Simulation summary

r2SCAN+rVV10 gives a freestanding (110)-oriented tetragonal Hf0.5Zr0.5O2 (P42/nmc) thin film with a thickness of 6 cation layers (indices based on a 3.6 × 3.6 × 5.2 Å unit cell, layered Hf/Zr ordering, 2 adsorbed NH3 per face, 26 Å² surface cell) (remark: not checked against measurements; it may have no barrier to the lower form; only metastable) an avg. M–NH2 bond length (surface NH2, bound to 2 cations) of 2.25 Å, an average Bader charge of surface NH2 bonded to 2 cations of -0.59 e, a mean NH3–cation bond distance for surface NH3 with 1 cation neighbour of 2.44 Å, a ⟨q_Bader⟩ of μ_1-NH3 at the surface of 0.05 e, a mean surface M–(μ_2-O) bond distance of 2.06 Å and an average Bader charge on surface O atoms bonded to 2 cations of -1.29 e.